| Crystal | Case | Functional | Mean O-Cu bond length between it and the substrate before the kick [Å] | pre-kick Bader charge of the kicked O [e] | avg. Bader charge (bonded Cu neighbors, pre-kick) [e] |
|---|---|---|---|---|---|
| initially clean Cu(111) with 9.1 O atoms added per nm² | recoil ejection of O from the surface, O bonded to 4 Cu atoms of the slab and 1.45 Å lower than the highest atom, initial velocity along the outward normal, 0.66 nm² supercell, T = 0 K | r²SCAN | 1.97 | -1.05 | 0.47 |